1. a-In–Ga–Zn–O with cation ratio In:Ga:Zn = 5:1:3, O atom (bonded to 2 In and 2 Zn; 3.59 Å from the defect) (the higher in coupling of 2 such) at interstitial H (charge +1; as a hydroxyl; nearest metals Zn at 2.6 Å, In at 2.8 Å, Zn at 2.8 Å, In at 2.9 Å and Ga at 3.0 Å): DFT (r2SCAN) (remark: such values missed their lab check; a learned potential made the glass; includes a lasting rearrangement of the glass; the sign means little, as η is near 1) C_Q(¹⁷O) 2.46 MHz, quadrupole asymmetry parameter η 0.90
2. amorphous phase of InGaZnO4 (3 K/ps quench), O atom (neighbours In at 2.05 Å (which has 5 O), In at 2.06 Å (4 O), In at 2.17 Å (5 O); 3.0 Å from the defect) at an O vacancy (charge +2; the missing O was bonded to 2 In, 1 Ga and 1 Zn; nearest metals In at 2.4 Å, In at 2.5 Å, Zn at 2.5 Å, Ga at 2.9 Å and Ga at 3.4 Å): LAK on r2SCAN geometries (remark: such values missed their lab check; a learned potential made the glass) C_Q(¹⁷O) 6.01 MHz, quadrupole asymmetry parameter η 0.36
3. Ga2O3 in the amorphous state, O atom (bonded to 2 Ga at 1.77 to 1.80 Å), pristine, quenched model 1: DFT (r2SCAN) (remark: such values missed their lab check; a learned potential made the glass) C_Q(¹⁷O) -7.35 MHz, quadrupole asymmetry parameter η 0.28
4. amorphous In-Ga-Zn oxide (In:Ga:Zn = 3:1:2), O atom (bonded to 1 In, 1 Ga and 1 Zn; 2.75 Å from the defect) at an O vacancy holding one H (charge +1; as H on metal; the missing O was bonded to 2 In and 1 Ga; nearest metals Ga at 1.8 Å, In at 2.2 Å, In at 2.4 Å, Ga at 3.4 Å and Zn at 3.5 Å): HSE06 on r2SCAN geometries (remark: such values missed their lab check; a learned potential made the glass) C_Q(¹⁷O) 5.37 MHz
5. amorphous In-Ga-Zn oxide (In:Ga:Zn = 1:3:6), O atom (bonded to 1 Ga and 3 Zn at 1.89 to 2.05 Å), defect-free, quenched sample 2: r2SCAN with semicore states (remark: such values missed their lab check; a learned potential made the glass) C_Q(¹⁷O) -1.88 MHz
6. In2O3 in the amorphous state, O atom (bonded to 3 In at 2.11 to 2.15 Å), pristine, quenched model 4: LAK on r2SCAN geometries (remark: such values missed their lab check; a learned potential made the glass) C_Q(¹⁷O) 5.09 MHz
7. a-In–Ga–Zn–O with cation ratio In:Ga:Zn = 1:3:2, O atom (bonded to 3 Ga; 3.05 Å from the defect) at an O vacancy (charge 0; the missing O was bonded to 2 In and 1 Ga; nearest metals Ga at 1.6 Å, In at 1.7 Å, In at 2.2 Å, Zn at 2.7 Å and Ga at 2.7 Å): HSE06 on r2SCAN geometries (remark: such values missed their lab check; a learned potential made the glass) C_Q(¹⁷O) 5.16 MHz
8. a-In–Ga–Zn–O with cation ratio In:Ga:Zn = 3:1:1, O atom (bonded to 4 In; 2.91 Å from the defect) at an O vacancy (charge 0; the missing O was bonded to 3 In and 1 Ga; nearest metals Ga at 1.6 Å, In at 1.8 Å, In at 2.4 Å, In at 2.7 Å and In at 3.4 Å): HSE06 on r2SCAN geometries (remark: such values missed their lab check; a learned potential made the glass) C_Q(¹⁷O) 4.05 MHz